Simulation summary

Calculations on NaBaCdSb (space group P-43m) with GGA-PBEsol yield a volume per atom of 31.6 Å3/atom.